Calculated properties

Formula, System, Functional, r(I–H) within the adsorbate [Å]
HI/Ir(111) with 1.9 EtCp nm⁻² preadsorbed, surface cell area 1.61 nm², rev-vdW-DF2, 1.67